First-principles data

HISS+SOC predicts that trigonal SnMo3S7Te [#156] has a calculated band gap of 0.00 eV.
GW (G₀W₀@r²SCAN) predicts that stannite SnCdAg2Se4 has a calculated band gap of 0.51 eV.
AM05 gives CsCl-type BaTe ((001) plane strained biaxially by -1.5%, remaining dimensions unchanged) a calculated band gap of 0.63 eV.
HISS predicts that monoclinic ZnMgSi2Sb2P2 [#5] has a calculated band gap of 1.33 eV.
SCAN+rVV10 gives rhombohedral Hf2SrBaO6 [#146] a calculated band gap of 5.03 eV.
r²SCAN+rVV10 gives monoclinic Pb2Sn3SeTe4 [#12] a calculated band gap of 0.30 eV.
r2SCAN gives monoclinic Al5Ti [#12] (constrained to the NiAl5 lattice) a calculated band gap of 0.00 eV.
r2SCAN gives orthorhombic CdCu2SiS2Se2 [#42] a calculated band gap of 1.10 eV.
HSE06 predicts that triclinic AlGdTe2 [#1] has a calculated band gap of 0.00 eV.
TM predicts that cubic HgTe [#216] (under 6 GPa pressure) has a calculated band gap of 0.00 eV. Experiment gives HgTe (F-43m) at ambient pressure a band gap of 0.0 eV (300 K).
HSE12s predicts that rhombohedral InTi2C [#160] has a calculated band gap of 0.00 eV. As measured, InTi2C (P63/mmc) has a band gap of 0 eV (a metal, no gap).
DD-RSH-CAM+SOC gives SnTl2Se2O8 [R-3m] a calculated band gap of 5.29 eV.
DD-PBE0 predicts that CdBr3 [C2] has a calculated band gap of 4.44 eV.
PBEsol predicts that CaAgAl6 [P4/mmm] has a calculated band gap of 0.00 eV.
LDA+U predicts that rhombohedral MgPbC2O6 [#148] has a calculated band gap of 4.19 eV.
r2SCAN gives cubic NbTi [#227] a calculated band gap of 0.00 eV.